Calculated properties

PtSi2 (Pnnm) by r2SCAN meta-GGA => pressure coefficient of the highest-frequency mode 4.2 cm-1/GPa, Grüneisen parameter γ_i of the highest-wavenumber mode 1.42, minimum mode Grüneisen parameter for frequencies at or above 50 cm-1 -1.0, K 154 GPa
Bi6Ca4O13 (Amm2, #38) by r2SCAN meta-GGA => pressure coefficient of the highest-frequency mode 3.8 cm-1/GPa, Grüneisen parameter γ_i of the highest-wavenumber mode 0.36, minimum mode Grüneisen parameter for frequencies at or above 50 cm-1 -0.5, K 63 GPa
MnInO3 (P63/mmc) by r2SCAN+U (remark: In frozen waves, with the same functional and other k-points, the mode nearest to the one at 305 cm⁻¹ lies at 318, so that frequency is doubtful) => pressure coefficient of the highest-frequency mode 5.8 cm-1/GPa, Grüneisen parameter γ_i of the highest-wavenumber mode 1.52, minimum mode Grüneisen parameter for frequencies at or above 50 cm-1 0.5, K 189 GPa
tellurium dioxide (TeO2) (C2/c, #15) by r2SCAN+rVV10 => pressure coefficient of the highest-frequency mode 7.1 cm-1/GPa, Grüneisen parameter γ_i of the highest-wavenumber mode 0.30, minimum mode Grüneisen parameter for frequencies at or above 50 cm-1 -0.1, K 29 GPa [experiment: TeO2 (tetragonal, P41212): bulk modulus = 43.73 GPa (298 K, adiabatic, Hill average from single-crystal constants, ultrasonic pulse)]
NaO2V (C2/m, #12) by r2SCAN+U => pressure coefficient of the highest-frequency mode 4.3 cm-1/GPa, Grüneisen parameter γ_i of the highest-wavenumber mode 0.94, minimum mode Grüneisen parameter for frequencies at or above 50 cm-1 0.93, K 125 GPa
M-yttrium tantalate by r2SCAN meta-GGA => pressure coefficient of the highest-frequency mode 2.9 cm-1/GPa, Grüneisen parameter γ_i of the highest-wavenumber mode 0.56, minimum mode Grüneisen parameter for frequencies at or above 50 cm-1 -0.45, K 161 GPa
O5Y2Zr (Pnma, #62) by r2SCAN meta-GGA => pressure coefficient of the highest-frequency mode 3.3 cm-1/GPa, Grüneisen parameter γ_i of the highest-wavenumber mode 0.94, minimum mode Grüneisen parameter for frequencies at or above 50 cm-1 0.4, K 185 GPa
Ag2AlGaO4 (P-3m1, #164) by r2SCAN meta-GGA => pressure coefficient of the highest-frequency mode 4.9 cm-1/GPa, Grüneisen parameter γ_i of the highest-wavenumber mode 1.09, minimum mode Grüneisen parameter for frequencies at or above 50 cm-1 -1.1, K 164 GPa
CGeV3 (Cmcm, #63) by r2SCAN meta-GGA => pressure coefficient of the highest-frequency mode 3.8 cm-1/GPa, Grüneisen parameter γ_i of the highest-wavenumber mode 1.08, minimum mode Grüneisen parameter for frequencies at or above 50 cm-1 0.7, K 207 GPa
Y4Rh9Si5 (R-3m) by r2SCAN meta-GGA => pressure coefficient of the highest-frequency mode 4.0 cm-1/GPa, Grüneisen parameter γ_i of the highest-wavenumber mode 1.51, minimum mode Grüneisen parameter for frequencies at or above 50 cm-1 0.1, K 175 GPa
CaPtO3 (Cmcm) by r2SCAN meta-GGA => pressure coefficient of the highest-frequency mode 6.1 cm-1/GPa, Grüneisen parameter γ_i of the highest-wavenumber mode 1.52, minimum mode Grüneisen parameter for frequencies at or above 50 cm-1 0.73, K 168 GPa
ZnC2O4 (P21/c) by r2SCAN meta-GGA => pressure coefficient of the highest-frequency mode 2.5 cm-1/GPa, Grüneisen parameter γ_i of the highest-wavenumber mode 0.06, minimum mode Grüneisen parameter for frequencies at or above 50 cm-1 -0.18, K 40 GPa
C3GaZr4 (P63/mmc, #194) by r2SCAN meta-GGA => pressure coefficient of the highest-frequency mode 3.8 cm-1/GPa, Grüneisen parameter γ_i of the highest-wavenumber mode 1.01, minimum mode Grüneisen parameter for frequencies at or above 50 cm-1 1.0, K 168 GPa
KLYF (KLiYF5) (P21/c, #14) by r2SCAN meta-GGA => pressure coefficient of the highest-frequency mode 2.0 cm-1/GPa, Grüneisen parameter γ_i of the highest-wavenumber mode 0.19, minimum mode Grüneisen parameter for frequencies at or above 50 cm-1 -0.1, K 54 GPa
Ba3BiN (P63/mmc) by r2SCAN+rVV10 => pressure coefficient of the highest-frequency mode 8.5 cm-1/GPa, Grüneisen parameter γ_i of the highest-wavenumber mode 0.55, minimum mode Grüneisen parameter for frequencies at or above 50 cm-1 0.4, K 29 GPa
LaO7TaY2 (Cmcm, #63) by r2SCAN meta-GGA => pressure coefficient of the highest-frequency mode 4.5 cm-1/GPa, Grüneisen parameter γ_i of the highest-wavenumber mode 0.87, minimum mode Grüneisen parameter for frequencies at or above 50 cm-1 -0.3, K 166 GPa
half-Heusler MgNiSb by r2SCAN meta-GGA => pressure coefficient of the highest-frequency mode 5.0 cm-1/GPa, Grüneisen parameter γ_i of the highest-wavenumber mode 1.82, minimum mode Grüneisen parameter for frequencies at or above 50 cm-1 1.82, K 93 GPa
D019 Ni3Zr by r2SCAN meta-GGA => pressure coefficient of the highest-frequency mode 3.0 cm-1/GPa, Grüneisen parameter γ_i of the highest-wavenumber mode 2.10, minimum mode Grüneisen parameter for frequencies at or above 50 cm-1 1.26, K 187 GPa
Ir3Si (I4/mcm, #140) by r2SCAN meta-GGA => pressure coefficient of the highest-frequency mode 2.0 cm-1/GPa, Grüneisen parameter γ_i of the highest-wavenumber mode 1.51, minimum mode Grüneisen parameter for frequencies at or above 50 cm-1 1.1, K 324 GPa
Cd4Te5Zn (R3m, #160) by r2SCAN+rVV10 => pressure coefficient of the highest-frequency mode 5.1 cm-1/GPa, Grüneisen parameter γ_i of the highest-wavenumber mode 1.20, minimum mode Grüneisen parameter for frequencies at or above 50 cm-1 0.8, K 44 GPa
α-strontium pyrophosphate by r2SCAN meta-GGA => pressure coefficient of the highest-frequency mode 5.9 cm-1/GPa, Grüneisen parameter γ_i of the highest-wavenumber mode 0.34, minimum mode Grüneisen parameter for frequencies at or above 50 cm-1 0.0, K 68 GPa
AgCsN2O6 (C2/m, #12) by r2SCAN meta-GGA => pressure coefficient of the highest-frequency mode 8.6 cm-1/GPa, Grüneisen parameter γ_i of the highest-wavenumber mode 0.12, minimum mode Grüneisen parameter for frequencies at or above 50 cm-1 -0.7, K 21 GPa
InO2W (C2/m, #12) by r2SCAN+U => pressure coefficient of the highest-frequency mode 8.7 cm-1/GPa, Grüneisen parameter γ_i of the highest-wavenumber mode 1.56, minimum mode Grüneisen parameter for frequencies at or above 50 cm-1 0.09, K 85 GPa
AgBiF4 (P4/mmm, #123) by r2SCAN meta-GGA => pressure coefficient of the highest-frequency mode 4.2 cm-1/GPa, Grüneisen parameter γ_i of the highest-wavenumber mode 0.89, minimum mode Grüneisen parameter for frequencies at or above 50 cm-1 0.89, K 79 GPa
magnesium nitride (Mg3N2) (Ia-3, #206) by r2SCAN meta-GGA => pressure coefficient of the highest-frequency mode 6.2 cm-1/GPa, Grüneisen parameter γ_i of the highest-wavenumber mode 1.19, minimum mode Grüneisen parameter for frequencies at or above 50 cm-1 0.15, K 119 GPa
Fe2NTa4 (Fd-3m, #227) by r2SCAN meta-GGA => pressure coefficient of the highest-frequency mode 4.0 cm-1/GPa, Grüneisen parameter γ_i of the highest-wavenumber mode 1.65, minimum mode Grüneisen parameter for frequencies at or above 50 cm-1 1.1, K 241 GPa
köttigite (Zn3(AsO4)2·8H2O) by r2SCAN+rVV10 => pressure coefficient of the highest-frequency mode -21.3 cm-1/GPa, Grüneisen parameter γ_i of the highest-wavenumber mode -0.29, minimum mode Grüneisen parameter for frequencies at or above 50 cm-1 -0.36, K 47 GPa
CuSO4·H2O (P-1) by r2SCAN meta-GGA => pressure coefficient of the highest-frequency mode 17.5 cm-1/GPa, Grüneisen parameter γ_i of the highest-wavenumber mode 0.22, K 42 GPa
TiCu2P (I41/amd) by r2SCAN meta-GGA => pressure coefficient of the highest-frequency mode 3.8 cm-1/GPa, Grüneisen parameter γ_i of the highest-wavenumber mode 1.74, minimum mode Grüneisen parameter for frequencies at or above 50 cm-1 1.74, K 167 GPa
Ti6CN (P-31c) by r2SCAN meta-GGA => pressure coefficient of the highest-frequency mode 4.9 cm-1/GPa, Grüneisen parameter γ_i of the highest-wavenumber mode 1.29, minimum mode Grüneisen parameter for frequencies at or above 50 cm-1 -1.9, K 159 GPa
As2Ir2La (P4/nmm, #129) by r2SCAN meta-GGA => pressure coefficient of the highest-frequency mode 4.5 cm-1/GPa, Grüneisen parameter γ_i of the highest-wavenumber mode 2.75, minimum mode Grüneisen parameter for frequencies at or above 50 cm-1 0.8, K 163 GPa
Mg2Rh (I4/mmm, #139) by r2SCAN meta-GGA => pressure coefficient of the highest-frequency mode 7.7 cm-1/GPa, Grüneisen parameter γ_i of the highest-wavenumber mode 1.45, minimum mode Grüneisen parameter for frequencies at or above 50 cm-1 0.35, K 63 GPa